Calculated properties

crystal, symmetry, case, theory, result
Rb4BaI6, R-3c, -, r2SCAN+rVV10, formation enthalpy -1.8 eV/atom
Ba3CoC3N3, P63/m, -, r2SCAN+rVV10, mean atomic volume 20 Å³/atom
Y2NiInGe5, Amm2, -, r2SCAN, mean atomic volume 20 Å³/atom
CdMgSi2As4, I-4, cobalt substituting for silicon (Co_Si), "the study of a defect (r2SCAN, against HSE06's band edges)", defect formation enthalpy at mid-gap E_F under the growth conditions most favourable to the defect 2.06 eV; defect formation energy at mid-gap on the lowest-energy site under the most favorable growth conditions 2.06 eV